We ran LDA on Cl2 Hf1 I4 Zr1 in C2 (remark: doubtful) and found that its density of states within about 0.2 eV of the Fermi energy is 0.484 states/eV per atom.

When ordered Rb$_{0.5}$K$_{2.5}$As in P3m1 is calculated with r2SCAN (remark: without LO-TO splitting), the highest phonon wavenumber at q = 0 (without LO–TO splitting) is 140 cm^-1.

We ran LAK on ScMn2B6 in Immm and found that its density of states within about 0.2 eV of the Fermi energy is 0.298 states/eV per atom, its spin polarization around the Fermi energy is -19.25 % and its maximum atom-resolved spin moment is 2.027 Bohr magnetons.

We ran LDA on C6 Cl4 Ru2 Se6 in C2/m (at p = 2 GPa) and found that its orientationally averaged effective hole mass (harmonic average) is 1.246 mₑ.